Computed values

We ran r²SCAN+rVV10 on La2CuCoO6 (R-3) and found that its theoretical density is 7.26 g/cc.
When Al1 B1 S3 (C2/m) is calculated with r²SCAN+rVV10, the theoretical density is 2.74 g/cc, the energy relative to competing phases is 117 meV atom⁻¹ and the cohesive energy Ec is 4.61 eV per atom.
When Ca5 Fe3 O12 (P-1) is calculated with r²SCAN+U, the theoretical density is 4.02 g/cc, the energy relative to competing phases is 71 meV atom⁻¹ and the density of states at the Fermi level is 0.10 per eV per atom.
We ran r²SCAN+rVV10 on Bi1 Mg1 Tl1 (Pnma) and found that its theoretical density is 8.19 g/cc and its cohesive energy Ec is 2.44 eV per atom.